We ran PET-OMat-S (machine-learned potential) on ordered Na0.25Cs0.75Br0.25I0.25Cl0.5 (P4/mmm) and found that its bulk modulus K is 11 GPa.